First-principles data

Formula & Space group & System & Method & Remark & Result \\
\hline
alpha-quartz SiO2 & P3221 & Sn on Si's site next to a vacancy of O, charge 0, atom: Sn with 3 O at 1.95 to 1.97 Å and 1 Si at 2.59 Å, part of the defect & PBEsol ΔSCF on r²SCAN geometries & such values missed their lab check, which had only other elements & Sn 3d XPS chemical shift vs. Sn on the Si site (q = 0) -0.65 eV \\
rutile tin dioxide & P4_2/mnm & F-on-O substitution adjacent to an O vacancy defect, charge +1, atom: Sn with 4 O at 2.04 to 2.11 Å and 1 F at 2.27 Å, 1.9 Å from the defect & HSE06 ΔSCF on r²SCAN geometries & such values missed their lab check, which had only other elements & Sn 3d core-level shift relative to the perfect crystal 0.08 eV \\
Al2O3 (amorphous) on (001) SnO & - & Sn atom (bonded to 4 O at 2.17 to 2.25 Å; 6.5 Å into the SnO from the interface) in a stack & PBEsol ΔSCF on HSE06+D3(BJ) geometries & atoms' shifts narrowly missed their lab check; one small model of the interface & Sn 3d chemical shift from the average binding energy in the bulk-like region of the SnO -0.02 eV; initial-state shift ΔE_B of the Sn 3d level relative to its mean in the interior of the SnO -0.02 eV; Sn 3d binding-energy shift due to final-state effects (reference: average line inside the SnO) 0.00 eV \\
monoclinic HfO2 & P21/c & C on O's site next to Sn on Hf's site, charge -2, on the O site with 4 Hf at 2.14 to 2.25 Å, atom: Sn with 1 C at 2.05 Å and 5 O at 2.07 to 2.34 Å, part of the defect & HSE06 ΔSCF on r²SCAN geometries & such values missed their lab check, which had only other elements & Sn 3d XPS chemical shift vs. Sn on the Hf site (q = 0) -1.37 eV \\
diamond cubic silicon & - & substitutional Sn atom adjacent to the H interstitial, charge -1, atom: Sn with 4 Si at 2.56 to 2.70 Å, part of the defect & PBEsol ΔSCF on r²SCAN geometries & such values missed their lab check, which had only other elements; one k-point can split like atoms by about 0.3 eV & Sn 3d XPS chemical shift vs. Sn on the Si site (q = 0) -0.63 eV \\
wurtzite zinc oxide & - & Sn-on-Zn substitution adjacent to the H interstitial, charge +1, atom: Sn with 3 O at 2.09 to 2.10 Å, part of the defect & HSE06 ΔSCF on r²SCAN geometries & such values missed their lab check, which had only other elements & Sn 3d XPS chemical shift vs. Sn on the Zn site (q = +2) -1.93 eV \\